Computed values

Formula  System  Functional  Remark  Result
gaseous ZrMeF  name: fluoro(methyl)zirconium  ωB97M-V//ωB97X-D3(BJ)  not checked against measurements; a ground state's spin is unsure  vertical IE 6.75 eV; AIE 6.58 eV; electron affinity at the fixed neutral geometry 0.81 eV; adiabatic electron affinity 0.89 eV
gaseous SiHClI2  name: chlorodiiodosilane  CCSD(T)//ωB97X-D3(BJ)  -  vertical IE 9.68 eV
gaseous MoI3  name: molybdenum triiodide  PBE0-D3(BJ)//ωB97X-D3(BJ)  not checked against measurements  vertical IE 8.21 eV; AIE 8.22 eV; adiabatic electron affinity 2.94 eV
gaseous IF  name: iodine monofluoride  r2SCAN-D4//ωB97X-D3(BJ)  not checked against measurements  vertical IE 10.35 eV; AIE 10.34 eV; electron affinity at the fixed neutral geometry 1.35 eV; adiabatic electron affinity 2.35 eV; VDE (anion) 3.29 eV